first intermediate in the aqueous cleavage of the Zr-O bond of Zr(OSiH3)2(OH)-OSiH3 (a cluster model of a silicate of Zr) by HCl, 3 further explicit waters, etchant at 1 mol/L, its parts already together, a path on which the metal first binds the new group; at this point: with the bond whole and a new group other than water on the metal by ωB97M-V/SMD//B3LYP-D4 → Zr-O Wiberg bond order (bond to the leaving group) 0.83, intrinsic atomic orbital charge on the central Zr 1.62 e, intrinsic atomic orbital charge on the leaving O -0.93 e, Zr-Cl Wiberg bond order (new bond) 0.57